{"formula": "Ge(100)-(2×1) passivated with one Cl per dimer atom (two per dimer)", "case": "etch step (*Ge)GeCl3 → *GeCl + GeCl2(g) (GeCl2 leaving; once the site has reacted with 2 Cl2), in-plane supercell area: 1.28 nm2", "xc": "r2SCAN+rVV10", "remark": "includes the strain of a crowded layer", "r(Ge–Cl) for the newly formed bond, product [angstrom]": 2.21}